crystal, space group, system, functional, remark, result
rutile O2Sn, -, "Cd_Sn center, spin-polarized, total moment 1 μB at charge state -1 and 0 μB at charge state -2", DD-r²SCAN, "from an extrapolated curve; such barriers missed their lab check, and real ones can be far lower", classical barrier for hole capture at charge state -2 (configuration-coordinate diagram) 0.52 eV
diamond cubic Si, Fd-3m, "In on Si's site next to Te on Si's site, net spin 0 μB at charge +1 and 1 μB at charge 0", HISS, "depends on the cell's size; from an extrapolated curve; such barriers missed their lab check, and real ones can be far lower", classical electron capture barrier at charge +1 from the configuration coordinate diagram 0.03 eV
polar orthorhombic HfO2, Pca21, "W_Hf center, spin-polarized, total moment 1 μB at charge state +1 and 2 μB at charge state 0", HISS, "from an extrapolated curve; such barriers missed their lab check, and real ones can be far lower", classical barrier for hole capture at charge state 0 (configuration-coordinate diagram) 2.09 eV
wurtzite AlN, P63mc, "Re_Al center, net magnetization 0 μB (q = 0), 1 μB (q = -1), metastable geometry for q = -1", DFT-r2SCAN, "such barriers missed their lab check, and real ones can be far lower", classical electron capture barrier at charge 0 from the configuration coordinate diagram 0.01 eV; Marcus barrier height for electron trapping at the defect with charge 0 0.01 eV
β-N4Si3, -, "P_Si-Ge_Si, net magnetization 1 μB (q = 0), 0 μB (q = -1), metastable geometry for q = -1", DFT-HSE06, "one charge is never the lowest (negative U); such barriers missed their lab check, and real ones can be far lower", classical electron capture barrier at charge 0 from the configuration coordinate diagram 0.01 eV; Marcus barrier height for electron trapping at the defect with charge 0 0.00 eV; Marcus activation energy for hole capture by the defect in charge state -1 1.28 eV
wurtzite ZnO, P63mc, "Cu on Zn's site next to a vacancy of O, net spin 1 μB at charge +2 and 0 μB at charge +1", HISS, "from an extrapolated curve; such barriers missed their lab check, and real ones can be far lower", classical barrier for hole capture at charge state +1 (configuration-coordinate diagram) 0.29 eV
HfZrO4, Pc, "Rh on Hf's site, net spin 1 μB at charge -2 and 0 μB at charge -3, in a metastable form at charge -3", DFT-HSE06, "a lower electronic state was found; one vibration describes it poorly; such barriers missed their lab check, and real ones can be far lower", classical electron capture barrier at charge -2 from the configuration coordinate diagram 0.03 eV; Marcus barrier height for electron trapping at the defect with charge -2 0.02 eV
4H-CSi, -, "V_C-B_C, both on k sites of C, spin moment 0 μB in charge state +1 and 1 μB in charge state 0", DD-r²SCAN, "from an extrapolated curve; such barriers missed their lab check, and real ones can be far lower", classical electron capture barrier at charge +1 from the configuration coordinate diagram 0.50 eV
bixbyite In2O3, Ia-3, "Cd on In's site, on the In site with 6 O neighbours at a mean 2.19 Å, net spin 1 μB at charge 0 and 0 μB at charge -1", DD-r²SCAN, "the host also self-traps holes; from an extrapolated curve; such barriers missed their lab check, and real ones can be far lower", classical barrier for hole capture at charge state -1 (configuration-coordinate diagram) 0.22 eV
anatase TiO2, I41/amd, "Cu on Ti's site, net spin 5 μB at charge +2 and 4 μB at charge +1", DFT-HSE06, "the same atoms are lower as another defect; the host also self-traps holes; from an extrapolated curve; such barriers missed their lab check, and real ones can be far lower", classical barrier for hole capture at charge state +1 (configuration-coordinate diagram) 0.03 eV; Marcus activation energy for hole capture by the defect in charge state +1 0.03 eV
baddeleyite (O2Zr), -, "Ba_Zr center, spin-polarized, total moment 1 μB at charge state +1 and 0 μB at charge state 0", DFT-r2SCAN, "the same atoms are lower as another defect; the host also self-traps holes; from an extrapolated curve; such barriers missed their lab check, and real ones can be far lower", classical barrier for hole capture at charge state 0 (configuration-coordinate diagram) 0.14 eV; Marcus activation energy for hole capture by the defect in charge state 0 0.18 eV
zinc-blende AsGa, F-43m, "V_As-O_As, spin-polarized, total moment 0 μB at charge state 0 and 1 μB at charge state -1", DD-r²SCAN, "one charge is never the lowest (negative U); the same atoms are lower as another defect; such barriers missed their lab check, and real ones can be far lower", classical electron capture barrier at charge 0 from the configuration coordinate diagram 0.02 eV; Marcus barrier height for electron trapping at the defect with charge 0 0.02 eV; Marcus activation energy for hole capture by the defect in charge state -1 0.46 eV
α-quartz GeO2, P3121, "Mg on Ge's site, net spin 1 μB at charge -1 and 0 μB at charge -2", DD-r²SCAN, "the carrier changes its orbital on the way; such barriers missed their lab check, and real ones can be far lower", classical electron capture barrier at charge -1 from the configuration coordinate diagram 0.69 eV; Marcus barrier height for electron trapping at the defect with charge -1 0.85 eV; Marcus activation energy for hole capture by the defect in charge state -2 1.39 eV
bixbyite O3Y2, -, "Al_Y center, Y site with O coordination number 6 and average bond distance 2.28 Å, supercell moment 2 μB for charge +2, 1 μB for charge +1", DD-r²SCAN, "the host also self-traps holes; from an extrapolated curve; such barriers missed their lab check, and real ones can be far lower", classical barrier for hole capture at charge state +1 (configuration-coordinate diagram) 0.00 eV
alpha-GaN, -, "V_N-O_N, net magnetization 0 μB (q = +2), 1 μB (q = +1), metastable geometry for q = +2", DFT-HSE06, "the pair isn't bound at some charges; from an extrapolated curve; such barriers missed their lab check, and real ones can be far lower", classical electron capture barrier at charge +2 from the configuration coordinate diagram 0.00 eV
theta-Al2O3, -, "H_i center, spin-polarized, total moment 0 μB at charge state +1 and 1 μB at charge state 0", HISS, "one charge is never the lowest (negative U); the carrier changes its orbital on the way; such barriers missed their lab check, and real ones can be far lower", classical barrier for hole capture at charge state 0 (configuration-coordinate diagram) 0.22 eV
zinc-blende BN, -, "Mg_B center, spin-polarized, total moment 1 μB at charge state 0 and 0 μB at charge state -1", HISS, "from an extrapolated curve; such barriers missed their lab check, and real ones can be far lower", classical barrier for hole capture at charge state -1 (configuration-coordinate diagram) 0.05 eV; Marcus activation energy for hole capture by the defect in charge state -1 0.02 eV
HfO4Si, I41/amd, "B_Si center, spin-polarized, total moment 1 μB at charge state 0 and 0 μB at charge state -1", HISS, "the carrier changes its orbital on the way; from an extrapolated curve; such barriers missed their lab check, and real ones can be far lower", classical barrier for hole capture at charge state -1 (configuration-coordinate diagram) 0.01 eV
sinoite (N2OSi2), -, "Mn_Si center, spin-polarized, total moment 2 μB at charge state +1 and 3 μB at charge state 0", HISS, "such barriers missed their lab check, and real ones can be far lower", classical barrier for hole capture at charge state 0 (configuration-coordinate diagram) 0.00 eV; Marcus activation energy for hole capture by the defect in charge state 0 0.00 eV
rock-salt MgO, -, "Hg_Mg center, spin-polarized, total moment 0 μB at charge state 0 and 1 μB at charge state -1", DFT-r2SCAN, "such barriers missed their lab check, and real ones can be far lower", classical electron capture barrier at charge 0 from the configuration coordinate diagram 0.01 eV; Marcus barrier height for electron trapping at the defect with charge 0 0.02 eV
beta-Ga2O3, -, "V_O-Sn_Ga, Ga site of CN 6 (mean Ga–O 2.00 Å) plus O site of CN 4 (mean O–Ga 2.01 Å), net spin 1 μB at charge +2, 0 μB at charge +1, metastable at charges +2 and +1", DFT-r2SCAN, "one charge is never the lowest (negative U); the pair isn't bound at some charges; the host also self-traps holes; such barriers missed their lab check, and real ones can be far lower", classical barrier for hole capture at charge state +1 (configuration-coordinate diagram) 0.05 eV; Marcus activation energy for hole capture by the defect in charge state +1 0.06 eV
diamond (C), -, "W_C center, spin-polarized, total moment 0 μB at charge state -2 and 1 μB at charge state -3", DD-r²SCAN, "an unsure charge correction; such barriers missed their lab check, and real ones can be far lower", classical electron capture barrier at charge -2 from the configuration coordinate diagram 0.02 eV; Marcus barrier height for electron trapping at the defect with charge -2 0.01 eV
ceria (CeO2), -, "Sc_Ce center, spin-polarized, total moment 2 μB at charge state +1 and 1 μB at charge state 0", HISS, "the same atoms are lower as another defect; the carrier changes its orbital on the way; from an extrapolated curve; such barriers missed their lab check, and real ones can be far lower", classical electron capture barrier at charge +1 from the configuration coordinate diagram 0.41 eV; classical barrier for hole capture at charge state 0 (configuration-coordinate diagram) 0.01 eV
α-quartz O2Si, P3221, "Tc_Si center, spin-polarized, total moment 4 μB at charge state -1 and 3 μB at charge state -2", DFT-r2SCAN, "such barriers missed their lab check, and real ones can be far lower", classical electron capture barrier at charge -1 from the configuration coordinate diagram 0.11 eV; Marcus barrier height for electron trapping at the defect with charge -1 0.11 eV
hexagonal La2O3, P-3m1, "F on O's site, on the O site with 6 La neighbours at a mean 2.73 Å, net spin 0 μB at charge +1 and 1 μB at charge 0", DD-r²SCAN, "from an extrapolated curve; such barriers missed their lab check, and real ones can be far lower", classical electron capture barrier at charge +1 from the configuration coordinate diagram 0.05 eV; Marcus barrier height for electron trapping at the defect with charge +1 0.06 eV
InGaZnO4, P2/m, "vacancy of In next to a vacancy of O, with its cations ordered, on the In site with 6 O neighbours at a mean 2.19 Å and the O site with 3 In + 1 Zn neighbours at a mean 2.12 Å, net spin 1 μB at charge +2 and 2 μB at charge +1, in a metastable form at charge +2", DD-r²SCAN, "may be a broken-symmetry spin state; one charge is never the lowest (negative U); the carrier's state changes on the way, so the curve is extrapolated; from an extrapolated curve; such barriers missed their lab check, and real ones can be far lower", classical electron capture barrier at charge +2 from the configuration coordinate diagram 0.88 eV
3C-GaP, -, "Cl_P center, spin-polarized, total moment 0 μB at charge state +2 and 1 μB at charge state +1", HISS, "one charge is never the lowest (negative U); such barriers missed their lab check, and real ones can be far lower", classical electron capture barrier at charge +2 from the configuration coordinate diagram 2.10 eV; Marcus barrier height for electron trapping at the defect with charge +2 1.43 eV
CuAu-I ordered InGaAs2, P-4m2, "Cu on Ga's site, net spin 1 μB at charge -1 and 0 μB at charge -2", DD-r²SCAN, "such barriers missed their lab check, and real ones can be far lower", classical electron capture barrier at charge -1 from the configuration coordinate diagram 0.00 eV; Marcus barrier height for electron trapping at the defect with charge -1 0.00 eV; Marcus activation energy for hole capture by the defect in charge state -2 0.56 eV
Ge-I, -, "N_Ge-B_Ge, spin-polarized, total moment 2 μB at charge state -2 and 1 μB at charge state -3", HISS, "one charge is never the lowest (negative U); the spin is unsure; it has rearranged away from the named sites; the pair isn't bound at some charges; from an extrapolated curve; such barriers missed their lab check, and real ones can be far lower", classical barrier for hole capture at charge state -3 (configuration-coordinate diagram) 0.48 eV
tetragonal O3SrTi, -, "Os_Ti center, spin-polarized, total moment 1 μB at charge state +3 and 2 μB at charge state +2", DD-r²SCAN, "the carrier changes its orbital on the way; depends on the cell's size; may include a distortion of the host itself; from an extrapolated curve; such barriers missed their lab check, and real ones can be far lower", classical electron capture barrier at charge +3 from the configuration coordinate diagram 0.91 eV; classical barrier for hole capture at charge state +2 (configuration-coordinate diagram) 0.04 eV
zinc-blende InP, F-43m, "Ru_In center, spin-polarized, total moment 0 μB at charge state +1 and 1 μB at charge state 0", DFT-HSE06, "from an extrapolated curve; such barriers missed their lab check, and real ones can be far lower", classical electron capture barrier at charge +1 from the configuration coordinate diagram 0.13 eV